[B3PW91] Ga2Se2Te (I41md), +0.5% uniaxial strain along [001]: calculated VBM–CBM gap = 2.92 eV
[DFT-LDA] TlInS (No. 63), ε_biax = -2.4% in the (001) plane: calculated VBM–CBM gap = 0.00 eV